At the HISS level, GdNi4Ga2Al [R-3m] shows an atomic volume of 14.3 A^3/atom.

At the LDA level, Mg6Si2NF [Fm-3m] (ε_biax = +0.8% in the (111) plane) shows an atomic volume of 15.2 A^3/atom.

At the rev-vdW-DF2 level, Ge2SeTe [P21/m] shows an atomic volume of 25.3 A^3/atom.

At the r2SCAN level, RuFeP4 [P2/m] (ε_biax = +2% in the (001) plane) shows an atomic volume of 14.1 A^3/atom.